Simulation summary

At the PBE+D3(BJ) level, a two-dimensional (2D) nanosheet of monoclinic SnGeSb4Te8 [Cm] (1-layer) (remark: doubtful: the gap is so narrow that the bands may be inverted) shows a me* of 0.10 m0.

At the r²SCAN level, orthorhombic TlGaTeSe [Ima2] shows a me* of 0.41 m0.